Q: What does r2SCAN+rVV10 give for FeGa in P6/mmm, no. 191?
A: The E_f is -0.10 eV/atom.

Task: estimate the rigid-ion Morse (force field) result for O₆TiZn₂Zr in R3, no. 146.
Answer: atomic volume 10.8 Å³/atom

Task: estimate the DFT (r2SCAN) result for LaAgW2O8 in I-4.
Answer: conduction-band effective mass 1.42 m_e

Task: estimate the HSE03 result for TiCuAl4 in P3m1.
Answer: calculated bandgap energy 0.00 eV

Q: What does r2SCAN+rVV10 give for S₂SeSn₂TeZn₂ in Pm, no. 6 (remark: without LO-TO splitting)?
A: The maximum zone-center phonon frequency (no LO-TO splitting) is 285 cm⁻¹.

Task: estimate the DFT (PBEsol) result for LaN₄Zr₃ in Cmmm, no. 65.
Answer: electronic density of states near the Fermi level (within about 0.2 eV) 0.289 states/eV per atom, Voigt–Reuss–Hill shear modulus 133.8 GPa, Young's modulus (Voigt–Reuss–Hill average) 335.4 GPa, isotropic Poisson ratio (VRH) 0.253, polycrystalline longitudinal sound velocity 7.377 km/s and transverse wave speed c_T in a polycrystalline solid 4.240 km/s

Task: estimate the DFT (PBEsol) result for AsNaZn in P6₃mc, no. 186.
Answer: calculated bandgap energy 0.34 eV

Task: estimate the MACE-MPA-0 (machine-learned potential) result for F₄SbTl in C2, no. 5 (-2% biaxial strain in the (001) plane).
Answer: strain energy per atom 0.941 meV/atom and average in-plane normal stress (+ tensile, − compressive) -0.337 GPa